| formula | symmetry | system | method | remark | result |
|---|---|---|---|---|---|
| Y2MnAsO8 | I-4m2 | (100) surface, 10.6 Å film | HSE06 | - | theoretical band gap 2.96 eV |
| Ti$_{5}$Co$_{4}$Al(110) slab | P4/mmm, tetragonal | t$_{film}$ = 8.1 Å | r2SCAN | doubtful | surface energy 2.17 J/m2 |
| ordered Sn$_{0.75}$Ge$_{0.25}$O$_{2}$ | C222, orthorhombic | In-for-Sn substitution (site 2 of 2), 1/9 substitution | DD-RSH-CAM | - | theoretical widest gap near the Fermi level 2.973 eV; theoretical gap between filled and empty levels 1.295 eV; net spin moment of the cell 1 μB; largest spin moment on one atom 0.325 μB |
| CaRuB | P4/nmm, tetragonal | - | PET-MAD-S 1.6 (machine-learned potential) | - | shear modulus (Hill average) 38.51 GPa; Young's modulus (Hill average) 91.00 GPa; elastic constant C11 136.1 GPa; elastic constant C12 24.22 GPa; elastic constant C13 17.86 GPa; elastic constant C33 64.52 GPa |